We ran PBE0@PBE on a sheet of MoWTe4 (space group C2/m) (2 layers) and found that its theoretical energy band gap is 2.08 eV.
When cubic CoCuAl(110) (space group No. 216) (9.8 Å film) is calculated with r²SCAN, the theoretical energy band gap is 0.00 eV.
We ran GGA-PBE on w-boron nitride(11-20) (space group No. 186) (6.4 Å film) and found that its theoretical energy band gap is 3.61 eV. Measurements on bulk BN (hexagonal, P63/mmc) find a band gap of 6.4 eV (approximate).
We ran PBE0@PBE on monoclinic Ga2AlP2As(010) (space group No. 8) (5.9 Å film) and found that its theoretical energy band gap is 1.70 eV.
We ran r²SCAN on α-cristobalite-like CO2 (space group P41212) and found that its theoretical energy band gap is 7.36 eV.
We ran HSE06@PBE on the (001) surface of YGaO3 (space group C2/m) (6.0 Å film) and found that its theoretical energy band gap is 3.82 eV.
When tetragonal YScInN3(110) (space group No. 107) (9.5 Å film) is calculated with GGA-PBEsol, the theoretical energy band gap is 0.71 eV.
When a 2D form of monoclinic Bi2Sb2Se3Te3 (space group No. 12) (2 layers) is calculated with HSE, the theoretical energy band gap is 0.63 eV.
We ran GGA-PBEsol on the (100) surface of NiPdGe2 (space group Pmn21) (5.3 Å film) and found that its theoretical energy band gap is 0.00 eV.
We ran LDA+U on a 2D form of rhombohedral GeCrTe3 (space group No. 148) (1 layer) and found that its theoretical energy band gap is 0.35 eV. In the lab, bulk GeCrTe3 (R-3) shows a band gap of 0.6 eV (indirect, approximate).
We ran PBE0 on orthorhombic ordered Ge0.5Si0.5O2 (space group No. 20) and found that its theoretical energy band gap is 7.09 eV.
When tetragonal CaMgNi4O8 (space group No. 82) is calculated with r²SCAN, the theoretical energy band gap is 0.44 eV.